Computed values

| formula | symmetry | measured | functional | remark | formation energy [eV per atom] |
|---|---|---|---|---|---|
| BeTlBr3 | C2/m | - | GAM | doubtful: it includes the strain energy of another functional's geometry | -0.90 |
| Ba5AgZn4 | P4/mmm | - | BEEF-vdW | doubtful: it includes the strain energy of another functional's geometry | -0.26 |
| MgCo3Al2 | P4/mmm | - | PBEsol | - | -0.35 |
| BaSrAg2Sb2Se6 | Pm | - | PET-OMat-S+D3(BJ) (machine-learned potential) | - | -0.81 |
| MgZrZn2 | P4/mmm | - | LDA | doubtful: it includes the strain energy of another functional's geometry | -0.21 |
| Sr4Ca2SnGeTe8 | C2/m | - | PBEsol | - | -1.28 |
| tetragonal Hf2Ti3CN4 | I4mm, #107 | - | LDA | doubtful: it includes the strain energy of another functional's geometry | -1.92 |
| monoclinic Zr3Cu4Al2 | C2/m, #12 | - | PBEsol | - | -0.28 |
| tetragonal BaAuAgGe2 | I-4m2, #119 | - | r2SCAN+SOC | - | -0.45 |
| orthorhombic BaAlInPo4 | I222, #23 | - | BEEF-vdW | - | -0.63 |
| trigonal diplutonium trioxide | P-3m1, #164 | formation enthalpy -1715.4 kJ/mol (beta) | vdW-DF2 | doubtful: it includes the strain energy of another functional's geometry | -3.36 |
| SrPb3O4 | Pm-3m | - | SCAN | - | -1.53 |
| Pd12Al3Cd | Im-3m | - | mBEEF | - | -0.59 |
| orthorhombic In2Al | Fddd, #70 | - | PET-MAD-S 1.6 (machine-learned potential) | - | 0.08 |
| orthorhombic RuCrO4 | Cmmm, #65 | - | r2SCAN | - | -1.65 |
| TiRh5Zn2 | I4/mmm | - | PBEsol | - | -0.49 |